First-principles data

Within vdW-DF3-opt2, HfMo2Si2C5 in P3m1 is found to have a formation energy of 0.1 eV/atom.
Within DFT-PBEsol, KAcTe2 in #194 is found to have a formation energy of -1.4 eV/atom.
Bi2AsS2 in C2/m was studied in DFT-r2SCAN, where its formation energy equals -0.3 eV/atom.
Within PET-MAD-S 1.6 (machine-learned potential), LaIrZn in #187 is found to have a formation energy of -0.6 eV/atom.
Within SCAN+rVV10, Hg2Pb2AsP2Sb in #5 is found to have a formation energy of 0.2 eV/atom.
TiRu2 in #227 was studied in MS1, where its formation energy equals -0.2 eV/atom.
MgMo2Pt3 in #123 was studied in DFT-PBEsol, where its formation energy equals -0.5 eV/atom.
HfZr2Pt3Sn3 in Amm2 was studied in PET-OMAD-S (machine-learned potential), where its formation energy equals -0.9 eV/atom.